Simulation summary

Al(CH₃)₃ adsorbate on Al/Cu-terminated η2-CuAl(001) slab (axes b < c < a) was studied in optB88-vdW//rev-vdW-DF2 (remark: the same calculation in rev-vdW-DF2 missed its lab check on binding energies), where its harmonic-oscillator adsorption free energy at 10 Pa, 200 °C equals 0.15 eV, its harmonic-oscillator adsorption free energy at 10 Pa, 300 °C equals 0.44 eV and its harmonic-oscillator adsorption free energy at 10 Pa, 400 °C equals 0.72 eV.